[hybrid DFT (HSE06)] yttrium monotelluride (#129): computed band gap = 0.00 eV; vs observed: YTe (Fm-3m): band gap 0 eV (a metal, no gap)
[r2SCAN+rVV10] In₄SnTe₇ (#31): computed band gap = 1.11 eV
[hybrid DFT (HSE06)] Zn3Ga2Cr12Se24 (I-4m2): computed band gap = 0.79 eV
[hybrid DFT (HSE06)] TlScIn₂Cl₆ (#148): computed band gap = 3.58 eV
[hybrid DFT (HSE06)] Cu₂NiS₄ (#74): computed band gap = 0.00 eV
[DFT (r2SCAN)] Gd2Ag2SeS3 (Cm): computed band gap = 1.51 eV
[DFT (r2SCAN)] La₂NiIn (#123): computed band gap = 0.00 eV
[hybrid DFT (HSE06)] magnesium monosulfide (#176): computed band gap = 4.67 eV